First-principles data

At the HSE06 level, the F_O-Hᵢ associate in zircon-type ZrSiO₄ (charge -1, spin 1/2, about C1 symmetry, nucleus: O with 1 Si at 1.61 Å and 2 Zr at 2.20 to 2.23 Å, 2.23 Å from the atom with the most spin) shows a ¹⁷O A_iso of 3.82 MHz, a uniaxial hyperfine constant b of the oxygen-17 nucleus (A∥ = a + 2b) of -1.80 MHz, a Voronoi spin population of the atom of 0.036 electrons, a s contribution to the site's PAW-sphere spin magnetisation of -0.001 electrons and an integrated p spin density inside the atomic PAW sphere of 0.002 electrons.
At the HSE06 level, the B_Si-O_N associate in disilicon dinitride oxide (Cmc2₁) (charge +1, spin 1/2, about C1 symmetry, nucleus: O with 1 B at 1.35 Å and 1 Si at 1.66 Å, 2.47 Å from the atom with the most spin) shows a ¹⁷O A_iso of -8.34 MHz, a uniaxial hyperfine constant b of the oxygen-17 nucleus (A∥ = a + 2b) of -6.20 MHz, a ¹⁷O quadrupolar coupling constant C_Q of -6.09 MHz, an asymmetry of the EFG tensor of 0.53, a Voronoi spin population of the atom of 0.033 electrons and a s contribution to the site's PAW-sphere spin magnetisation of 0.001 electrons.
According to HSE06, the Ta_Hf-Oᵢ associate in ordered Hf₀.₅Zr₀.₅O₂ (Pc) (polar orthorhombic phase, Hf and Zr in alternate (001) planes, charge -2, spin 1/2, about C1 symmetry, nucleus: O with 1 Ta at 2.12 Å, 2 Zr at 2.17 to 2.21 Å and 1 Hf at 2.27 Å, 2.12 Å from the atom with the most spin) has a ¹⁷O A_iso of 0.53 MHz, a uniaxial hyperfine constant b of the oxygen-17 nucleus (A∥ = a + 2b) of -3.42 MHz, a ¹⁷O quadrupolar coupling constant C_Q of 1.46 MHz, an asymmetry of the EFG tensor of 0.66, a Voronoi spin population of the atom of 0.033 electrons and an integrated p spin density inside the atomic PAW sphere of 0.006 electrons.
According to r2SCAN on HSE06 geometries, a Sr_Ga center in beta-gallium oxide (charge +2, spin 3/2, on the Ga site with 6 O at a mean 2.00 Å, about Cs symmetry, nucleus: O with 2 Ga at 1.88 to 2.04 Å and 1 Sr at 2.39 Å, with the most spin, mean of 2 alike) (remark: a lower, rearranged state exists; a state with opposed spins is lower; the ground state is unsure; in a test radical the isotropic part was over 25% off the all-electron value) has a ¹⁷O A_iso of -37.4 MHz and a uniaxial hyperfine constant b of the oxygen-17 nucleus (A∥ = a + 2b) of -27.8 MHz.
According to r2SCAN on HSE06 geometries, the N_O-Ti_Zr associate in monoclinic zirconia (P2₁/c) (charge +2, spin 1/2, on the O site with 3 Zr at a mean 2.09 Å, about C1 symmetry, nucleus: O with 1 N at 1.36 Å, 2 Zr at 2.26 to 2.28 Å and 1 Ti at 2.28 Å, 1.36 Å from the atom with the most spin) (remark: in a test radical the isotropic part was over 25% off the all-electron value) has a ¹⁷O A_iso of -22.1 MHz and a uniaxial hyperfine constant b of the oxygen-17 nucleus (A∥ = a + 2b) of -20.4 MHz.
According to r2SCAN on HSE06 geometries, Hf on Al's site next to N on O's site in alpha-Al2O3 (R-3c) (charge +1, spin 1/2, about C1 symmetry, nucleus: O with 4 Al at 1.85 to 2.02 Å, 2.62 Å from the atom with the most spin) (remark: in a test radical the isotropic part was over 25% off the all-electron value) has a ¹⁷O A_iso of -17.3 MHz and a uniaxial hyperfine constant b of the oxygen-17 nucleus (A∥ = a + 2b) of -8.69 MHz.
According to PBEsol on HSE06 geometries, the N_O-Hᵢ associate in hexagonal lanthanum oxide (P3̄m1) (charge +1, spin 1/2, on the O site with 6 La at a mean 2.73 Å, about C1 symmetry, nucleus: O with 4 La at 2.39 to 2.49 Å and 1 H at 2.41 Å, 3.02 Å from the atom with the most spin) (remark: this charge is never the stable one; another electronic state than HSE06's) has a ¹⁷O A_iso of -0.30 MHz, a uniaxial hyperfine constant b of the oxygen-17 nucleus (A∥ = a + 2b) of -1.99 MHz, a ¹⁷O quadrupolar coupling constant C_Q of -0.45 MHz and a Voronoi spin population of the atom of 0.012 electrons.
According to HSE06, the N_O-Cuᵢ associate in monoclinic hafnium oxide (P2₁/c) (charge -1, spin 1/2, on the O site with 4 Hf at a mean 2.20 Å, about C1 symmetry, nucleus: O with 4 Hf at 2.06 to 2.34 Å and 1 Cu at 2.24 Å, 2.24 Å from the atom with the most spin) (remark: this charge is never the stable one) has a ¹⁷O A_iso of -43.1 MHz, a uniaxial hyperfine constant b of the oxygen-17 nucleus (A∥ = a + 2b) of -9.36 MHz, a ¹⁷O quadrupolar coupling constant C_Q of 1.20 MHz, an asymmetry of the EFG tensor of 0.19, a Voronoi spin population of the atom of 0.068 electrons and a s contribution to the site's PAW-sphere spin magnetisation of 0.005 electrons.
According to HSE06, the P_Si-V_Si associate in hafnon (hafnium silicate) (charge 0, spin 1/2, about C1 symmetry, nucleus: O with 1 O at 1.31 Å and 2 Hf at 2.18 to 2.29 Å, 1.31 Å from the atom with the most spin) has a ¹⁷O A_iso of -26.5 MHz, a uniaxial hyperfine constant b of the oxygen-17 nucleus (A∥ = a + 2b) of -48.0 MHz, a ¹⁷O quadrupolar coupling constant C_Q of -13.9 MHz, an asymmetry of the EFG tensor of 0.36, a Voronoi spin population of the atom of 0.262 electrons and a s contribution to the site's PAW-sphere spin magnetisation of 0.005 electrons.
According to PBEsol on HSE06 geometries, the Ge_Si-Cuᵢ associate in alpha-quartz silica (P3₂21) (charge +2, spin 1/2, about C1 symmetry, nucleus: O with 2 Si at 1.68 to 1.69 Å and 1 Cu at 1.90 Å, 1.9 Å from the atom with the most spin) has a ¹⁷O A_iso of -23.9 MHz, a uniaxial hyperfine constant b of the oxygen-17 nucleus (A∥ = a + 2b) of -12.8 MHz, a ¹⁷O quadrupolar coupling constant C_Q of 5.48 MHz and a Voronoi spin population of the atom of 0.072 electrons.
According to PBEsol on HSE06 geometries, the Al_Ti-N_O associate in anatase (titanium dioxide) (charge +1, spin 1/2, about Cs symmetry, nucleus: O with 1 Al at 1.89 Å and 2 Ti at 1.90 to 1.96 Å, 2.66 Å from the atom with the most spin, mean of 2 alike) has a ¹⁷O A_iso of -9.92 MHz, a uniaxial hyperfine constant b of the oxygen-17 nucleus (A∥ = a + 2b) of -2.15 MHz, a ¹⁷O quadrupolar coupling constant C_Q of -0.90 MHz and a Voronoi spin population of the atom of 0.014 electrons.
According to HSE06, the F_O-V_O associate in rutile germanium dioxide (charge 0, spin 1/2, about C2v symmetry, nucleus: O with 3 Ge at 1.85 to 1.87 Å, 1.87 Å from the atom with the most spin, mean of 2 alike) has a ¹⁷O A_iso of -56.5 MHz, a uniaxial hyperfine constant b of the oxygen-17 nucleus (A∥ = a + 2b) of -8.48 MHz, a ¹⁷O quadrupolar coupling constant C_Q of 7.42 MHz, an asymmetry of the EFG tensor of 0.27, a Voronoi spin population of the atom of 0.052 electrons and a s contribution to the site's PAW-sphere spin magnetisation of 0.006 electrons.
At the r2SCAN on HSE06 geometries level, Re on Sn's site in rutile SnO2 (P42/mnm) (charge +2, spin 1/2, about D2h symmetry, nucleus: O with 3 Sn at 2.04 to 2.07 Å, 5.67 Å from the atom with the most spin, mean of 4 alike) (remark: in a test radical the isotropic part was over 25% off the all-electron value) shows a ¹⁷O A_iso of -1.04 MHz and a uniaxial hyperfine constant b of the oxygen-17 nucleus (A∥ = a + 2b) of -0.23 MHz.
According to HSE06, Tc on Ti's site in tetragonal SrTiO3 (I4/mcm) (charge +1, spin 1, about C1 symmetry, nucleus: O with 2 Ti at 1.87 to 2.04 Å and 2 Sr at 2.73 Å, 4.37 Å from the atom with the most spin, mean of 2 alike) (remark: some of the distortion may be the host's own) has a ¹⁷O A_iso of -0.53 MHz, a uniaxial hyperfine constant b of the oxygen-17 nucleus (A∥ = a + 2b) of -0.57 MHz, a ¹⁷O quadrupolar coupling constant C_Q of -0.97 MHz, an asymmetry of the EFG tensor of 0.20, a Voronoi spin population of the atom of 0.006 electrons and an integrated p spin density inside the atomic PAW sphere of 0.004 electrons.
According to HSE06, Ag on Zn's site next to Na on Zn's site in wurtzite ZnO (P63mc) (charge -1, spin 1/2, about Cs symmetry, nucleus: O with 4 Zn at 1.96 to 1.98 Å, 4.9 Å from the atom with the most spin, mean of 2 alike) (remark: sensitive to the k-mesh) has a ¹⁷O A_iso of -2.09 MHz, a uniaxial hyperfine constant b of the oxygen-17 nucleus (A∥ = a + 2b) of -1.46 MHz, a ¹⁷O quadrupolar coupling constant C_Q of 0.44 MHz, an asymmetry of the EFG tensor of 0.47, a Voronoi spin population of the atom of 0.007 electrons and an integrated p spin density inside the atomic PAW sphere of 0.007 electrons.
At the PBEsol on HSE06 geometries level, the Al_Y-Hᵢ associate in cubic yttrium oxide (charge 0, spin 1/2, on the Y site with 6 O at a mean 2.28 Å, about C1 symmetry, nucleus: O with 1 H at 1.90 Å and 3 Y at 2.19 to 2.21 Å, 1.9 Å from the atom with the most spin) (remark: this charge is never the stable one) shows a ¹⁷O A_iso of -50.3 MHz, a uniaxial hyperfine constant b of the oxygen-17 nucleus (A∥ = a + 2b) of -37.4 MHz, a ¹⁷O quadrupolar coupling constant C_Q of -3.51 MHz and a Voronoi spin population of the atom of 0.240 electrons.
At the PBEsol on HSE06 geometries level, the Mg_In-N_O associate in bixbyite indium oxide (Ia3̄) (charge +1, spin 1/2, on the In site with 6 O at a mean 2.19 Å, about C1 symmetry, nucleus: O with 1 Mg at 2.03 Å and 3 In at 2.13 to 2.23 Å, 3.16 Å from the atom with the most spin) shows a ¹⁷O A_iso of -6.37 MHz, a uniaxial hyperfine constant b of the oxygen-17 nucleus (A∥ = a + 2b) of -4.03 MHz, a ¹⁷O quadrupolar coupling constant C_Q of 3.37 MHz and a Voronoi spin population of the atom of 0.026 electrons.